First-principles data

Within r2SCAN, V_{Mg}⁰ (site 2 of 2) in Ca2Mg5As3N2 (space group I4/mmm) (24 atoms per supercell, pure elements as reference) is found to have a defect formation enthalpy ΔHf of 4.42 eV.
Fe_{Mn} in Mg3MnO4 (space group Cmmm) (sublattice concentration 1/8) was studied in r2SCAN, where its total spin moment ms of the cell equals 1 μ_B and its maximum site-projected spin moment equals 4.342 μ_B.
Within HSE06, Be_{Mn} (5-fold site) in Mn3N2 (space group I4/mmm) (sublattice concentration 1/24) is found to have a total spin moment ms of the cell of 4.084 μ_B and a maximum site-projected spin moment of 3.512 μ_B.
Within PBEsol, K2Cd2STe2 (space group C2/m) is found to have an average high-frequency dielectric constant of 6.047 and a mean long-wavelength refractive index of 2.459.
Sn_{Au}⁰ (next to 3 Bi, 2 Cu and 3 Sn) in Au2Cu2Sn3Bi (space group P3m1) (calculated in a cell of 32 atoms) was studied in HISS, where its density of electronic states g(E) within roughly 0.4 eV on either side of the Fermi level equals 0.344 states/eV per atom.
Within r2SCAN, LaNi3PtGa6 (space group Amm2) is found to have a mass per unit volume of 9.011 g/cm3, a mean nearest-neighbour distance of 2.517 Å, a lattice parameter a of 3.983 Å, a lattice parameter b of 7.052 Å, a c lattice constant of 12.18 Å and a mean separation ⟨d⟩ between platinum and its 8 closest neighbors of 2.612 Å.
Within r2SCAN, a film with its surfaces parallel to the (10-10) planes of CaAuSb (thickness ≈ 8 Å, In substituted for the outermost Au) is found to have a work function φ of 4.60 eV.
Within PBEsol, a (10-11)-oriented Co2Al3 surface (space group R-3m) (4.7 Å thick) is found to have a density of electronic states g(E) within roughly 0.2 eV on either side of the Fermi level of 0.700 states/eV per atom and a maximum site-projected spin moment of 1.393 μ_B.
Within PBEsol, Ta substituting for Ti in Hf3Ti2C5 (space group C2/m) (1 in 6) is found to have a ΔE_sub of -0.21 eV.
Within r2SCAN, Sb_{Si}⁰ (site 2 of 2) in La5Si2Sb (space group Fmmm) (calculated in a cell of 32 atoms) (remark: doubtful: the cells may differ in a second way, such as a distortion that only some of them made, so their differences needn't come from the stated change) is found to have a density of electronic states g(E) within roughly 0.4 eV on either side of the Fermi level of 1.116 states/eV per atom.
Within HSE06, V substituting for Cd in stannite Cu2CdSiTe4 (space group I-42m) (1 in 4) is found to have a total spin moment ms of the cell of 3 μ_B and a maximum site-projected spin moment of 2.706 μ_B.
Within LDA, Al3Ga2N3As2 (space group C2) is found to have an effective mass of electrons of 0.14 m0.
Within PBEsol, Ge_{V} in YVO4 (space group I41/amd) (sublattice concentration 1/6) is found to have a ΔE_sub of 5.10 eV.
Within HSE06, a vanadium atom occupying a Ti lattice site in CaPd3Ti4O12 (space group Im-3) (sublattice concentration 1/8) is found to have a theoretical largest energy gap near the Fermi level of 1.714 eV, a theoretical energy gap between occupied and unoccupied states of 1.714 eV, a total spin moment ms of the cell of 1 μ_B and a maximum site-projected spin moment of 0.983 μ_B.
S_{O} (site 2 of 6) in Ca4LaB3O10 (space group Cm) (sublattice concentration 1/20) was studied in LDA (remark: doubtful: it includes the strain energy of another functional's geometry), where its ΔE_sub equals 4.32 eV.
Within v2-sregTM, a (110)-oriented K2RuBr6 surface (space group C2/m) (11.7 Å thick) is found to have an ionization energy of 5.86 eV.